Simulation summary

Compound	Space group	Case	Theory	Remark	Substitution energy [eV]
AlB2-type MnB2	P6/mmm	Mg substituting for Mn, 1 in 8	DFT (LDA)	doubtful: it includes the strain energy of another functional's geometry	1.76
rhombohedral zirconium vanadium telluride (Zr3VTe8)	R-3m	bismuth-on-tellurium substitution (Bi_Te) (next to 1 V and 2 Zr), 1 in 16	r2SCAN+D3(BJ)	doubtful: it includes the strain energy of another functional's geometry	1.56
tetragonal intermetallic ZrIrIn5	P4/mmm	hafnium-on-zirconium substitution (Hf_Zr), 1 in 4	DFT-HSE06	-	0.69
orthorhombic copper gallium aluminum oxide (CuGa3Al2O8)	Imm2	sulfur-on-oxygen substitution (S_O) (next to 2 Al and 2 Ga), 1 in 16	rMS-RPBEl	doubtful: it includes the strain energy of another functional's geometry	3.24
orthorhombic intermetallic PtNi2Al3	Pmmm	gallium-on-aluminum substitution (Ga_Al) (next to 6 Al, 6 Ni and 2 Pt), 1 in 12	DFT-HSE06	-	0.64
trigonal magnesium cadmium zinc oxide (Mg2CdZnO4)	P3m1	nitrogen-on-oxygen substitution (N_O) (next to 1 Cd and 3 Zn), 1 in 16	r2SCAN+D3(BJ)-ATM	doubtful: it includes the strain energy of another functional's geometry	4.64
monoclinic potassium tin hafnium selenide (K2SnHfSe4)	P2/m	antimony-on-tin substitution (Sb_Sn), 1 in 4	WC	doubtful: it includes the strain energy of another functional's geometry	0.80
InGa5S6	P3m1	Al substituting for In, 1 in 4	HSE06+D3(BJ)	doubtful: it includes the strain energy of another functional's geometry	-1.07
triclinic potassium tin hydride (KSnH)	P-1	indium-on-tin substitution (In_Sn), 1 in 12	DFT-HSE06	doubtful: it includes the strain energy of another functional's geometry	0.54
monoclinic tin antimonide (Sn3Sb4)	C2/m	gallium-on-tin substitution (Ga_Sn) (site 1 of 3), 1 in 18	DFT-HSE06	-	-0.06
tetragonal intermetallic Ta2Co	I4/mcm	magnesium-on-cobalt substitution (Mg_Co), 1 in 8	r2SCAN+rVV10	-	3.14
monoclinic intermetallic Pd6SnBi2	Cm	antimony-on-tin substitution (Sb_Sn), 1 in 4	DFT-r2SCAN	doubtful	0.40